[HISS] monoclinic lanthanum disilicate(110) (C2/m, No. 12), 11.4 Å film: electron affinity = 0.95 eV
[DFT-r2SCAN] A15 Nb3Si (Pm-3n), Ge substituting for Si, 1 in 8: substitution energy = 0.29 eV
[DFT-HSE06] cubic CaSiO3 perovskite (Pm-3m), Ba substituting for Ca, 1 in 8: computed widest gap near the Fermi level = 5.467 eV, computed gap between filled and empty levels = 5.467 eV
[RS-DDH] orthorhombic selenium dioxide (Pmc2_1, No. 26): computed band gap = 5.96 eV